First-principles data

## CoLiK2H6 (Pnnm)
HSE06 hybrid DFT results
calculated smallest direct gap: 4.77 eV

## Al4GeSiTe2 (I-4)
HSE06 hybrid DFT results
calculated smallest direct gap: 1.59 eV